First-principles data

r2SCAN run on scandium tantalum nitride ScTaN₂ (#194) finished: mean Sc Bader volume = 8.3 Å^3, mean Ta Bader volume = 11.8 Å^3, mean N Bader volume = 11.4 Å^3
r2SCAN run on Hf3Mo2Pt (P-3m1) finished: mean Hf Bader volume = 13.9 Å^3, mean Mo Bader volume = 20.5 Å^3, mean Pt Bader volume = 24.7 Å^3
r2SCAN run on intermetallic Sr₂Au₂Al₃ (#12) finished: mean Sr Bader volume = 20.6 Å^3, mean Au Bader volume = 35.9 Å^3, mean Al Bader volume = 16.8 Å^3
r²SCAN+rVV10 run on thallium chromium zirconium selenide Tl₃Cr₂ZrSe₆ (#12) finished: mean Tl Bader volume = 29.2 Å^3, mean Cr Bader volume = 11.1 Å^3, mean Zr Bader volume = 13.4 Å^3, mean Se Bader volume = 28.1 Å^3
r2SCAN run on Mg3B7O13Cl (F-43c) finished: mean Mg Bader volume = 5.4 Å^3, mean B Bader volume = 1.1 Å^3, mean O Bader volume = 12.5 Å^3, mean Cl Bader volume = 32.5 Å^3
r2SCAN run on BaCrRuP2 (I-4m2) finished: mean Ba Bader volume = 26.0 Å^3, mean Cr Bader volume = 11.4 Å^3, mean Ru Bader volume = 18.2 Å^3, mean P Bader volume = 22.4 Å^3
r2SCAN run on titanium vanadium phosphide TiV₂P (#63) finished: mean Ti Bader volume = 11.1 Å^3, mean V Bader volume = 12.9 Å^3, mean P Bader volume = 17.9 Å^3
r²SCAN+rVV10 run on PuNBr (P4/nmm) finished: mean Pu Bader volume = 17.9 Å^3, mean N Bader volume = 11.5 Å^3, mean Br Bader volume = 30.8 Å^3
r2SCAN run on yttrium cobalt boride YCo₂B₂ (#15) finished: mean Y Bader volume = 13.7 Å^3, mean Co Bader volume = 13.0 Å^3, mean B Bader volume = 9.6 Å^3
r2SCAN run on intermetallic TiTa₅W₆ (#71) finished: mean Ti Bader volume = 9.8 Å^3, mean Ta Bader volume = 14.8 Å^3, mean W Bader volume = 19.4 Å^3
r2SCAN run on VMoMn4 (C2) finished: mean V Bader volume = 11.7 Å^3, mean Mo Bader volume = 17.8 Å^3, mean Mn Bader volume = 12.9 Å^3
r²SCAN+rVV10 run on C5H9NOS (P21/c) finished: mean C Bader volume = 8.3 Å^3, mean H Bader volume = 6.5 Å^3, mean O Bader volume = 15.1 Å^3, mean N Bader volume = 13.6 Å^3, mean S Bader volume = 33.0 Å^3
r2SCAN run on intermetallic Ti₃RhPtIn₃ (#174) finished: mean Ti Bader volume = 10.9 Å^3, mean Rh Bader volume = 21.3 Å^3, mean Pt Bader volume = 23.3 Å^3, mean In Bader volume = 21.8 Å^3
r2SCAN run on CeFeH5 (Immm) finished: mean Ce Bader volume = 17.7 Å^3, mean Fe Bader volume = 11.1 Å^3, mean H Bader volume = 5.8 Å^3
r²SCAN+rVV10 run on Cs3Cu2Cl5 (Pnma) finished: mean Cs Bader volume = 37.2 Å^3, mean Cu Bader volume = 14.3 Å^3, mean Cl Bader volume = 32.7 Å^3
r2SCAN run on lanthanum platinum gold silicide La₂Pt₃AuSi₄ (#115) finished: mean La Bader volume = 20.2 Å^3, mean Pt Bader volume = 23.7 Å^3, mean Au Bader volume = 21.6 Å^3, mean Si Bader volume = 13.2 Å^3
r2SCAN run on SrAsO3 (P1) finished: mean Sr Bader volume = 18.4 Å^3, mean As Bader volume = 14.3 Å^3, mean O Bader volume = 17.1 Å^3
r2SCAN run on Cu₃AsO₄ (#121) finished: mean Cu Bader volume = 13.0 Å^3, mean As Bader volume = 8.1 Å^3, mean O Bader volume = 12.2 Å^3
r2SCAN run on ZrRuRhZn (Pmmm) finished: mean Zr Bader volume = 12.1 Å^3, mean Ru Bader volume = 18.3 Å^3, mean Rh Bader volume = 18.2 Å^3, mean Zn Bader volume = 12.2 Å^3
r2SCAN run on strontium platinum gold arsenide Sr₂Pt₃AuAs₄ (#115) finished: mean Sr Bader volume = 18.0 Å^3, mean Pt Bader volume = 23.1 Å^3, mean Au Bader volume = 22.2 Å^3, mean As Bader volume = 19.2 Å^3
r2SCAN run on barium cadmium titanium oxide BaCd₂Ti₂O₇ (#44) finished: mean Ba Bader volume = 23.1 Å^3, mean Cd Bader volume = 15.9 Å^3, mean Ti Bader volume = 7.7 Å^3, mean O Bader volume = 14.4 Å^3
r²SCAN+rVV10 run on cesium strontium tin bromide Cs₂SrSnBr₆ (#123) finished: mean Cs Bader volume = 44.8 Å^3, mean Sr Bader volume = 18.1 Å^3, mean Sn Bader volume = 22.2 Å^3, mean Br Bader volume = 44.3 Å^3
r2SCAN run on intermetallic Ni₃Ga₂Al₂ (#166) finished: mean Ni Bader volume = 16.3 Å^3, mean Ga Bader volume = 14.7 Å^3, mean Al Bader volume = 6.2 Å^3
r2SCAN run on Sc4SiTe (C2/c) finished: mean Sc Bader volume = 16.3 Å^3, mean Si Bader volume = 28.5 Å^3, mean Te Bader volume = 36.4 Å^3